| Formula | Space group | Theory | Mean distance d_avg of the 12 nearest atoms from the W site [Å] |
|---|---|---|---|
| W5Cu | C2/m | r2SCAN | 2.822 |